Calculations on barium yttrium copper oxide (Ba2YCu3O8) [P4/mmm, #123] (+1% (001) biaxial strain) with DFT (PBEsol) yield a mean atomic volume of 12.3 A^3/atom.

Calculations on platinum palladium silicide (PtPdSi) [F-43m, #216] with SevenNet-l3i5 (machine-learned potential) yield a Hill shear modulus of 36.58 GPa, a Young's modulus E in the Hill approximation of 103.6 GPa, a single-crystal elastic constant C11 of 265.5 GPa, a single-crystal elastic constant C12 of 175.8 GPa, a single-crystal elastic constant C44 of 31.90 GPa and a Poisson's ratio (Hill) of 0.416.

With r2SCAN meta-GGA, we obtain for lithium tantalum oxide (Li5TaO5) [C2/m, #12] a mean atomic volume of 9.7 A^3/atom.

With r2SCAN+SOC, we obtain for lead tin telluride (PbSnTe2) [P4/mmm, #123] (+2.4% [001] uniaxial strain) a strain-induced change in total energy of 6.192 meV/atom and an applied uniaxial stress (σ > 0 for tension) of 2.364 GPa.

With DFT (PBE), we obtain for ScGaN2 [R-3m] (-1% biaxial strain in the (0001) plane) a strain-induced change in total energy of 3.439 meV/atom and an average in-plane stress (tensile positive) of -5.021 GPa.

With DFT (PBEsol), we obtain for BaGeO3 (barium germanate) [Amm2, #38] a lowest optical phonon frequency at Γ (imaginary shown as negative) of 99.05 cm^-1.

With DFT (PBE), we obtain for ordered W0.25Mo0.75S1.5Se0.5 [Cm, #8] a directional harmonic mean hole mass ⟨1/mh*⟩⁻¹ of 0.789 m_0.

With PET-OMat-S (machine-learned potential), we obtain for the Mg-Bi compound Mg3Bi [Pm-3m, #221] an aggregate compressional wave velocity VP of 3.117 km s⁻¹, a polycrystalline transverse sound velocity of 1.274 km s⁻¹ and a θD^el of 147.2 K.

Calculations on ordered Cd0.25Mg0.5Zn0.25O [Amm2, #38] (+1.2% (001) biaxial strain) with AM05 yield a theoretical band gap of 1.58 eV.

Calculations on barium strontium titanium oxide (Ba2SrTi3O9) [P3m1, #156] with DFT (PBE) yield a mean atomic volume of 13.1 A^3/atom.

Calculations on Mg2Cd2HgSe5 [P3m1] with PET-MAD-S 1.6 (machine-learned potential) yield a single-crystal elastic constant C44 of 14.58 GPa.

Calculations on cesium bismuth oxide (CsBiO2) [R-3m, #166] with PBE+D3(BJ) yield a bulk elastic modulus of 69 GPa.

With DFT (PBEsol), we obtain for the Nb-Ta-Re compound Nb2TaRe [P2/m, #10] a volumetric mass density of 13.84 g/cm^3, a mean nearest-neighbour distance of 2.736 Å, a unit cell dimension a of 2.814 Å, a cell length b of 4.538 Å, a length of lattice vector c of 5.288 Å and an angle between the a and c axes of the conventional cell of 100.8 deg.

With DFT-LDA, we obtain for AgTiAl2 [P-6m2] (on the lattice of AgCuAl2) a near-Fermi-level density of states (DOS, window half-width ≈ 0.2 eV) of 0.505 states/eV per atom and a mean carrier speed at the Fermi energy of 4.034 10⁵ m/s.

Calculations on In3Ga3PAs5 [Pmm2] with r2SCAN meta-GGA yield a first-shell Ga bond distance (max.) of 2.492 Å.

With HSE06@PBE, we obtain for K2PbO3 (potassium plumbate) [Cmcm, #63] a theoretical minimum direct energy gap of 2.675 eV.

With rSCAN, we obtain for Ga2Si2O7 [Fd-3m, #227] (at 6 GPa) a CBM effective mass of 0.32 m_0.

With PET-OMat-S (machine-learned potential), we obtain for GeSi3C3Sn [P3m1] a Hill shear modulus of 67.15 GPa, a Young's modulus E in the Hill approximation of 171.5 GPa, a single-crystal elastic constant C11 of 220.7 GPa, a single-crystal elastic constant C12 of 66.63 GPa, a single-crystal elastic constant C13 of 76.93 GPa and a single-crystal elastic constant C33 of 278.8 GPa.

Calculations on a sheet of Sb2OS2 (+4.8% uniaxial strain in its plane, at right angles to a shortest lattice vector, other dimensions held) with r2SCAN meta-GGA yield a strain-induced change in total energy of 6.306 meV/atom and a 2D uniaxial stress σ (positive in tension) of 0.980 N/m.

With DFT (PBEsol), we obtain for Na2CO3 (sodium carbonate) [C2/m, #12] (+2% [001] uniaxial strain) a strain-induced change in total energy of 0.486 meV/atom and an applied uniaxial stress (σ > 0 for tension) of 0.924 GPa.

With DFT (PBE), we obtain for Na5Sb5P6H2 [Cm, #8] a directional harmonic mean hole mass ⟨1/mh*⟩⁻¹ of 0.728 m_0.

Calculations on Zn2Cd4SeTe5 [Pmm2] (+1.6% biaxial strain in the (010) plane) with PBE0@PBE yield a theoretical band gap of 1.94 eV.

Calculations on TiSiC2 [P3m1] with DFT (PBE) (remark: without LO-TO splitting) yield an ω_max(Γ) of 790 cm^-1.

With DFT (PBE), we obtain for indium antimonide-I (+3% (001) biaxial strain) (remark: doubtful: differences from other cells or methods may come from unequal k-meshes, smearings or other settings) a lowest optical phonon frequency at Γ (imaginary shown as negative) of 158.2 cm^-1.